{"compound": "Ag₄Zn₂Ga₅", "space_group": "C2/m", "method": "r²SCAN", "energy of formation [eV per atom]": 0.0}
{"compound": "Hf4IrAu", "space_group": "P4/mmm", "method": "r²SCAN", "elastic constant (C11) [GPa]": 227, "elastic constant (C12) [GPa]": 125, "elastic constant (C13) [GPa]": 130, "elastic constant (C33) [GPa]": 194, "elastic constant (C44) [GPa]": 90.2, "elastic constant (C66) [GPa]": 66.0}
{"compound": "C14H15NO", "space_group": "Pc", "method": "r2SCAN with spin–orbit coupling", "valence spin splitting [meV]": 0.00, "conduction spin splitting [meV]": 0.00}
{"compound": "RbCdIrCl₆", "space_group": "P312", "method": "r2SCAN with spin–orbit coupling", "valence spin splitting [meV]": 72, "conduction spin splitting [meV]": 4}
{"compound": "Cu₃Co₃Te₂O₁₆", "space_group": "P1", "method": "r2SCAN+U", "effective density of valence states at 300 K [per cm³]": 3.1e+20, "distance to the next valence band of its spin [eV]": 0.06, "distance to the valence top of the other spin [eV]": 0.02}
{"compound": "Zr₃Pd₄In₂", "space_group": "P3̄m1", "method": "r²SCAN", "mean interband ε2 from 800 to 2500 nm": 48}
{"compound": "NbV₂W", "space_group": "Fm3̄m", "method": "r²SCAN", "plasma frequency [eV]": 7.82, "rms Fermi velocity [×10⁵ m/s]": 5.30, "resistivity times mean free path [×10⁻¹⁶ Ω m²]": 4.55}
{"compound": "Rb₆SnBr₈", "space_group": "R3̄", "method": "r2SCAN+rVV10", "hole mass (in the ab plane) [m_e]": 11, "hole mass (along c) [m_e]": 20}